{"formula": "baddeleyite-type HfO2", "case": "lanthanum–tungsten defect pair (La_Hf–W_Hf), charge -2, spin 3/2, about C1 symmetry, nucleus: Hf with 7 O at 2.04 to 2.23 Å, 3.35 Å from the atom with the most spin", "xc": "DD-PBE0 on HSE06 geometries", "net spin within the atom's Voronoi cell [electrons]": 0.007}
{"formula": "HfZrO4", "sg": "Pc", "case": "Sc on Hf's site next to Ta on Hf's site, polar orthorhombic phase, Hf and Zr in alternate (001) planes, charge -1, spin 1/2, about C1 symmetry, nucleus: Sc with 7 O at 2.07 to 2.39 Å, part of the defect, 3.52 Å from the atom with the most spin", "xc": "r²SCAN on HSE06 geometries", "net spin within the atom's Voronoi cell [electrons]": 0.002}
{"formula": "m-O2Zr", "case": "aluminum–tantalum defect pair (Al_Zr–Ta_Zr), charge -1, spin 1/2, about C1 symmetry, nucleus: Zr with 7 O at 2.04 to 2.28 Å, 3.4 Å from the atom with the most spin", "xc": "HSE", "net spin within the atom's Voronoi cell [electrons]": 0.007, "PAW-sphere s spin population of the atom [electrons]": 0.002, "d-projected spin magnetization within the atom's PAW sphere [electrons]": 0.005}
{"formula": "4H-SiC", "sg": "P63mc", "case": "Cl on C's site next to Ti on Si's site, 4H polytype, charge 0, spin 1/2, on the quasi-cubic site of C and the quasi-cubic site of Si, about Cs symmetry, nucleus: Si with 4 C at 1.83 to 1.90 Å, 3.23 Å from the atom with the most spin, mean of 2 alike", "xc": "HSE", "remark": "the ground state is unsure", "net spin within the atom's Voronoi cell [electrons]": 0.005, "PAW-sphere s spin population of the atom [electrons]": 0.001, "p-orbital spin population in the atom's PAW sphere [electrons]": 0.002}
{"formula": "cubic diamond (C)", "case": "substitutional zinc, charge -1, spin 1/2, about C3v symmetry, nucleus: C with 4 C at 1.49 to 1.56 Å, 1.49 Å from the atom with the most spin, mean of 3 alike", "xc": "r²SCAN on HSE06 geometries", "net spin within the atom's Voronoi cell [electrons]": 0.000}
{"formula": "diamond cubic Si", "sg": "Fd-3m", "case": "S on Si's site, charge +1, spin 1/2, about Td symmetry, nucleus: Si with 4 Si at 2.36 Å, 6.59 Å from the atom with the most spin, mean of 12 alike", "xc": "r²SCAN on HSE06 geometries", "net spin within the atom's Voronoi cell [electrons]": 0.000}
{"formula": "zinc-blende GaP", "case": "substitutional tungsten on the gallium site, charge +1, spin 1, about Td symmetry, nucleus: W with 4 P at 2.36 Å, part of the defect and with the most spin", "xc": "HSE", "net spin within the atom's Voronoi cell [electrons]": 1.503, "PAW-sphere s spin population of the atom [electrons]": 0.113, "p-orbital spin population in the atom's PAW sphere [electrons]": 0.001, "d-projected spin magnetization within the atom's PAW sphere [electrons]": 1.228, "f-projected spin magnetization within the atom's PAW sphere [electrons]": -0.001}
{"formula": "HfSiO4", "sg": "I41/amd", "case": "vanadium (V, which isn't a vacancy) on Hf's site, charge 0, spin 1/2, about D2d symmetry, nucleus: Si with 4 O at 1.63 Å, 3.55 Å from the atom with the most spin, mean of 4 alike", "xc": "PBEsol on HSE06 geometries", "net spin within the atom's Voronoi cell [electrons]": 0.002}
{"formula": "zinc-blende InP", "sg": "F-43m", "case": "cadmium–cadmium defect pair (Cd_In–Cd_In), charge -1, spin 1/2, about C2v symmetry, nucleus: Cd with 4 P at 2.54 to 2.60 Å, part of the defect, 2.6 Å from the atom with the most spin, mean of 2 alike", "xc": "r²SCAN on HSE06 geometries", "remark": "probably depends on the cell's size", "net spin within the atom's Voronoi cell [electrons]": 0.024}
{"formula": "wurtzite GaN", "sg": "P63mc", "case": "substitutional mercury on the gallium site, charge +1, spin 1, about Cs symmetry, nucleus: Hg with 4 N at 2.12 to 2.29 Å, part of the defect, 2.28 Å from the atom with the most spin", "xc": "PBEsol on HSE06 geometries", "net spin within the atom's Voronoi cell [electrons]": 0.136}
{"formula": "β-N4Si3", "case": "hafnium–phosphorus defect pair (Hf_Si–P_Si), charge 0, spin 1/2, about C1 symmetry, nucleus: Si with 4 N at 1.68 to 1.76 Å, 2.93 Å from the atom with the most spin", "xc": "r²SCAN on HSE06 geometries", "remark": "this charge is never the stable one", "net spin within the atom's Voronoi cell [electrons]": 0.070}
{"formula": "alpha-quartz O2Si", "case": "tin–zirconium defect pair (Sn_Si–Zr_Si), charge +1, spin 1/2, about C1 symmetry, nucleus: Si with 4 O at 1.61 to 1.62 Å, 4.73 Å from the atom with the most spin", "xc": "HSE", "net spin within the atom's Voronoi cell [electrons]": 0.000}
{"formula": "hexagonal La2O3", "sg": "P-3m1", "case": "Mn on La's site, charge -1, spin 5/2, about C3v symmetry, nucleus: La with 7 O at 2.37 to 2.82 Å, 3.91 Å from the atom with the most spin, mean of 6 alike", "xc": "r²SCAN on HSE06 geometries", "net spin within the atom's Voronoi cell [electrons]": 0.005}
{"formula": "monoclinic Ga2O3", "case": "aluminum–lithium defect pair (Al_Ga–Li_Ga), charge +1, spin 3/2, on the Ga site with 4 O at a mean 1.84 Å and the Ga site with 6 O at a mean 2.00 Å, about C1 symmetry, nucleus: Al with 6 O at 1.87 to 2.02 Å, part of the defect, 1.94 Å from the atom with the most spin", "xc": "HSE", "remark": "the ground state is unsure", "net spin within the atom's Voronoi cell [electrons]": -0.007, "PAW-sphere s spin population of the atom [electrons]": -0.003, "p-orbital spin population in the atom's PAW sphere [electrons]": -0.005, "d-projected spin magnetization within the atom's PAW sphere [electrons]": -0.001}
{"formula": "zinc-blende Si0.5Ge0.5", "case": "substitutional palladium on the silicon site, an ordered alloy, charge -1, spin 1/2, about C1 symmetry, nucleus: Ge with 3 Si at 2.38 to 2.41 Å and 1 Pd at 2.42 Å, 2.42 Å from the atom with the most spin", "xc": "PBEsol on HSE06 geometries", "remark": "not the lowest state that a search found; the ground state is unsure; sensitive to the k-mesh", "net spin within the atom's Voronoi cell [electrons]": 0.092}
{"formula": "wurtzite AlN", "case": "beryllium–zirconium defect pair (Be_Al–Zr_Al), charge +1, spin 1/2, about C1 symmetry, nucleus: Zr with 5 N at 2.02 to 2.90 Å, part of the defect, 3.79 Å from the atom with the most spin", "xc": "HSE", "net spin within the atom's Voronoi cell [electrons]": -0.001, "d-projected spin magnetization within the atom's PAW sphere [electrons]": -0.001}
{"formula": "rutile O2Sn", "case": "aluminum–gallium defect pair (Al_Sn–Ga_Sn), charge -1, spin 1/2, about Cs symmetry, nucleus: Sn with 6 O at 2.04 to 2.11 Å, 3.6 Å from the atom with the most spin", "xc": "HSE", "net spin within the atom's Voronoi cell [electrons]": 0.000}
{"formula": "c-In2O3", "case": "substitutional molybdenum on the indium site, charge +1, spin 1, on the In site with 6 O at a mean 2.19 Å, about C2 symmetry, nucleus: Mo with 6 O at 2.01 to 2.16 Å, part of the defect and with the most spin", "xc": "DD-PBE0 on HSE06 geometries", "net spin within the atom's Voronoi cell [electrons]": 1.617}
{"formula": "diamond-cubic Ge", "sg": "Fd-3m", "case": "Al on Ge's site next to N on Ge's site, at the measured lattice, charge -1, spin 1/2, about Cs symmetry, nucleus: Ge with 4 Ge at 2.45 Å, 6.2 Å from the atom with the most spin, mean of 2 alike", "xc": "DD-PBE0 on HSE06 geometries", "remark": "this charge is never the stable one", "net spin within the atom's Voronoi cell [electrons]": 0.021}
{"formula": "cubic O3Y2", "case": "calcium–zirconium defect pair (Ca_Y–Zr_Y), charge +1, spin 1/2, on the Y site with 6 O at a mean 2.28 Å and the Y site with 6 O at a mean 2.28 Å, about C1 symmetry, nucleus: Y with 6 O at 2.17 to 2.54 Å, 2.54 Å from the atom with the most spin", "xc": "PBEsol on HSE06 geometries", "net spin within the atom's Voronoi cell [electrons]": -0.002}
{"formula": "α-Al2O3", "sg": "R-3c", "case": "fluorine–germanium defect pair (F_O–Ge_Al), charge -1, spin 1/2, about C1 symmetry, nucleus: F with 3 Al at 1.80 to 2.02 Å, part of the defect, 2.24 Å from the atom with the most spin", "xc": "r²SCAN on HSE06 geometries", "remark": "this charge is never the stable one", "net spin within the atom's Voronoi cell [electrons]": 0.015}